DFT results

r2SCAN predicts that B2 ScMg (Pm-3m) has a magnetic moment per atom of 0.00 μB/atom.
r2SCAN+U gives FrTiVF6 (Imma) a magnetic moment per atom of 0.44 μB/atom.
r2SCAN predicts that RbK2PtO4 (rubidium potassium platinum oxide) (I-4m2) has a magnetic moment per atom of 0.00 μB/atom.
r2SCAN+rVV10 predicts that Fr2PuSe3 (francium plutonium selenide) (C2/m) has a magnetic moment per atom of 0.67 μB/atom.
r2SCAN gives La8CoRuRh2 intermetallic (P2/m) a magnetic moment per atom of 0.00 μB/atom.
r2SCAN predicts that Rb2MnSc2S6 (rubidium manganese scandium sulfide) (C2/m) has a magnetic moment per atom of 0.27 μB/atom.
r2SCAN+U gives Sr3YFe2O8 (strontium yttrium iron oxide) (Cm) a magnetic moment per atom of 0.64 μB/atom.
r2SCAN predicts that WFe2Ir intermetallic (P4/mmm) has a magnetic moment per atom of 0.00 μB/atom.
r2SCAN+U predicts that MnGa2AsO8 (Cmmm) has a magnetic moment per atom of 0.19 μB/atom.
r2SCAN+U gives Sr2TiVO6 (strontium titanium vanadium oxide) (C2/m) a magnetic moment per atom of 0.00 μB/atom.
r2SCAN predicts that La2MnGa10 intermetallic (I4/mmm) has a magnetic moment per atom of 0.21 μB/atom.
r2SCAN+U predicts that SrAg3Co4O12 (Im-3) has a magnetic moment per atom of 0.35 μB/atom.
r2SCAN+U gives CdMnV2O7 (C2) a magnetic moment per atom of 0.00 μB/atom.
r2SCAN predicts that FeRh4Ir4 (I4/mmm) has a magnetic moment per atom of 0.23 μB/atom.
r2SCAN+rVV10 predicts that C12H14CuN4O4 (Fdd2) has a magnetic moment per atom of 0.00 μB/atom.
r2SCAN gives PbFeIO6 (P312) a magnetic moment per atom of 0.00 μB/atom.
r2SCAN predicts that ordered ScIn0.75Al0.25 (P4/mmm) has a magnetic moment per atom of 0.00 μB/atom.
r2SCAN gives MnNi2Pd intermetallic (P4/mmm) a magnetic moment per atom of 1.37 μB/atom.
r2SCAN+U gives GaCr2O6 (P42/mnm) a magnetic moment per atom of 0.33 μB/atom.
r2SCAN gives La2AgIn3 intermetallic (Pmm2) a magnetic moment per atom of 0.07 μB/atom.
r2SCAN gives V6NiAu intermetallic (Pm-3) a magnetic moment per atom of 0.00 μB/atom.
r2SCAN predicts that ScTi6Ge4 (scandium titanium germanide) (R-3m) has a magnetic moment per atom of 0.54 μB/atom.
r2SCAN predicts that VFeGe (vanadium iron germanide) (C2/m) has a magnetic moment per atom of 0.00 μB/atom.
r2SCAN gives NiRh4Al3 intermetallic (P4/mmm) a magnetic moment per atom of 0.22 μB/atom.
r2SCAN predicts that MnCu5Au2 intermetallic (I4/mmm) has a magnetic moment per atom of 0.00 μB/atom.
r2SCAN+U gives CsRb2Mo3F12 (cesium rubidium molybdenum fluoride) (R-3m) a magnetic moment per atom of 0.50 μB/atom.
r2SCAN+rVV10 predicts that Cr(O2)F4 (P-1) has a magnetic moment per atom of 0.00 μB/atom.
r2SCAN predicts that Sc12MgNi6 (Im-3) has a magnetic moment per atom of 0.13 μB/atom.
r2SCAN+rVV10 gives Co2TiTe3 (P21/m) a magnetic moment per atom of 0.00 μB/atom.
r2SCAN+rVV10 gives CrS2 (R3m) a magnetic moment per atom of 0.00 μB/atom.
r2SCAN+rVV10 predicts that Na3AcNp2Te6 (sodium actinium neptunium telluride) (C2/m) has a magnetic moment per atom of 0.67 μB/atom.
r2SCAN predicts that Ti2Fe2IrPtGa2 (P-4m2) has a magnetic moment per atom of 0.00 μB/atom.